First-principles data

Task: estimate the GGA-PBEsol result for a gold atom occupying a zirconium lattice site (Au_{Zr}) in scheelite-type ZrSiO4 (1 in every 8 substituted).
Answer: substitution energy 13.69 eV

Q: What does OFR2 give for a strontium atom occupying an yttrium lattice site (Sr_{Y}) in Mg3La4Y in P4/mmm (1 in every 4 substituted) (remark: doubtful: it includes the strain energy of another functional's geometry)?
A: The substitution energy is 0.38 eV.

Task: estimate the HSE result for a silicon atom occupying a phosphorus lattice site (Si_{P}) in SrGe2P2 in R-3m (1 in every 14 substituted) (remark: doubtful: it includes the strain energy of another functional's geometry).
Answer: substitution energy 0.99 eV

Task: estimate the vdW-DF2 result for Se substituting for O in Zn2BiSbO6 in R-3 (1 in 18) (remark: doubtful: it includes the strain energy of another functional's geometry).
Answer: substitution energy 2.89 eV

Q: What does r²SCAN+rVV10 give for a chlorine atom occupying an oxygen lattice site (Cl_{O}) (next to 1 Co, 1 Cu and 2 Ni) in CuCoNiO4 in Imma (1 in every 16 substituted) (remark: doubtful: it includes the strain energy of another functional's geometry)?
A: The substitution energy is 1.56 eV.

Q: What does GGA-PBEsol give for a bismuth atom occupying a nickel lattice site (Bi_{Ni}) in HNiOF in R3m (1 in every 7 substituted)?
A: The substitution energy is 0.33 eV.

Task: estimate the PET-OMat-S (machine-learned potential) result for P substituting for S in MgCd2HgS4 in I-42m (1 in 16).
Answer: substitution energy 1.98 eV

Task: estimate the GGA-PBEsol result for a hafnium atom occupying a tin lattice site (Hf_{Sn}) in SnSb2Te4 in R-3m (1 in every 4 substituted) (remark: doubtful: it includes the strain energy of another functional's geometry).
Answer: substitution energy -0.46 eV

Q: What does r²SCAN give for an indium atom occupying a zinc lattice site (In_{Zn}) in Co3ZnC in R-3m (1 in every 7 substituted) (remark: doubtful: the cells may be in different spin or electronic states, so their differences needn't come from the stated change)?
A: The substitution energy is -0.02 eV.

Task: estimate the optPBE-vdW result for Ag substituting for Ru in TbRuGa3 in Pm-3m (1 in 6) (remark: doubtful: it includes the strain energy of another functional's geometry).
Answer: substitution energy 0.91 eV

Task: estimate the N12 result for Zn substituting for Cu in orthorhombic CuGeO3 in Pmma (1 in 6) (remark: not the ground state; doubtful: it includes the strain energy of another functional's geometry).
Answer: substitution energy -1.89 eV

Task: estimate the LDA result for a tantalum atom occupying a chromium lattice site (Ta_{Cr}) in cubic Laves phase NbCr2 (1 in every 16 substituted) (remark: doubtful: it includes the strain energy of another functional's geometry).
Answer: substitution energy 0.38 eV

Task: estimate the r²SCAN result for V substituting for Nb (14-fold site) in Ta3Nb4Fe in P4/mmm (1 in 16) (remark: doubtful: it includes the strain energy of another functional's geometry).
Answer: substitution energy 0.14 eV

Task: estimate the r²SCAN+D3(BJ)+SOC result for a germanium atom occupying a niobium lattice site (Ge_{Nb}) in 211 MAX phase Nb2AlC (1 in every 16 substituted) (remark: doubtful: it includes the strain energy of another functional's geometry).
Answer: substitution energy 4.41 eV

Task: estimate the r²SCAN result for a hafnium atom occupying a tantalum lattice site (Hf_{Ta}) in Ta2Mo9 in P-1 (1 in every 6 substituted).
Answer: substitution energy 0.20 eV

Q: What does MACE-MPA-0+D3(BJ) (machine-learned potential) give for a nitrogen atom occupying a sulfur lattice site (N_{S}) (site 1 of 2) in ordered Hf0.75Zr0.25S0.5Se1.5 in P3m1 (1 in every 8 substituted)?
A: The substitution energy is 0.97 eV.

Q: What does r²SCAN give for P substituting for N (2-fold site) in AgC2N2H4S in P-1 (1 in 12) (remark: doubtful: the cell isn't fully relaxed)?
A: The substitution energy is 1.45 eV.

Task: estimate the r²SCAN result for a ruthenium atom occupying a titanium lattice site (Ru_{Ti}) in ordered Zr0.5Ti0.5Se2 in P2/m (1 in every 4 substituted) (remark: doubtful: it includes the strain energy of another functional's geometry).
Answer: substitution energy 3.57 eV

Q: What does HSE give for an iodine atom occupying a sulfur lattice site (I_{S}) in ordered KNaS0.5Se0.5 in P4mm (1 in every 4 substituted) (remark: doubtful: it includes the strain energy of another functional's geometry)?
A: The substitution energy is 1.56 eV.

Task: estimate the PET-OMat-S (machine-learned potential) result for Sb substituting for Zr in rock-salt ZrC in Fm-3m (1 in 16).
Answer: substitution energy 6.07 eV

Task: estimate the r²SCAN result for Si substituting for Ge in Y2Rh3Ge in R-3m (1 in 4).
Answer: substitution energy -0.48 eV

Q: What does r²SCAN give for a zinc atom occupying an aluminum lattice site (Zn_{Al}) in Zr2VAl3 in R-3m (1 in every 12 substituted)?
A: The substitution energy is 0.44 eV.

Q: What does LDA give for a phosphorus atom occupying a tellurium lattice site (P_{Te}) (next to 1 Cd and 3 Hg) in ordered Cd0.75Hg0.25S0.5Te0.5 in R3m (1 in every 8 substituted) (remark: doubtful: it includes the strain energy of another functional's geometry)?
A: The substitution energy is 0.72 eV.

Q: What does GGA-PBEsol give for a sulfur atom occupying a bromine lattice site (S_{Br}) (2-fold site) in InCdBr3 in Pnma (1 in every 24 substituted)?
A: The substitution energy is 1.43 eV.

Task: estimate the PET-MAD-S 1.6 (machine-learned potential) result for an indium atom occupying a silver lattice site (In_{Ag}) (next to 5 Ag and 7 Au) in Au7Ag5 in C2/m (1 in every 15 substituted).
Answer: substitution energy -0.27 eV

Task: estimate the r²SCAN result for a scandium atom occupying a zirconium lattice site (Sc_{Zr}) in CaY2ZrP4 in P2/m (1 in every 4 substituted).
Answer: substitution energy 0.24 eV

Task: estimate the r²SCAN result for a nickel atom occupying a platinum lattice site (Ni_{Pt}) in MnFe5PtPd in Amm2 (1 in every 4 substituted).
Answer: substitution energy 0.59 eV

Task: estimate the BEEF-vdW result for K substituting for Sr in SrAuP in P213 (1 in 8).
Answer: substitution energy 1.65 eV

Q: What does r²SCAN+rVV10 give for a magnesium atom occupying a zinc lattice site (Mg_{Zn}) (6-fold site) in Ti3Zn3N in Fd-3m (1 in every 12 substituted)?
A: The substitution energy is 1.04 eV.

Task: estimate the r²SCAN result for a gallium atom occupying a zinc lattice site (Ga_{Zn}) (site 4 of 5) in MgZn5S4Se2 in Cm (1 in every 10 substituted).
Answer: substitution energy 1.76 eV

Task: estimate the WC result for Al substituting for Ag (site 2 of 2) in Ag3PSe4 in Pmn21 (1 in 12) (remark: doubtful: it includes the strain energy of another functional's geometry).
Answer: substitution energy -0.74 eV

Task: estimate the MS0 result for Ti substituting for Nb in Nb2PdAl3 in P63/mmc (1 in 12) (remark: doubtful: it includes the strain energy of another functional's geometry).
Answer: substitution energy 0.13 eV